DFT results

## PdAuSb2 in P-3m1, No. 164, (10-10) facet, 7.4 Å thick film
PBEsol results
calculated E_gap: 0.00 eV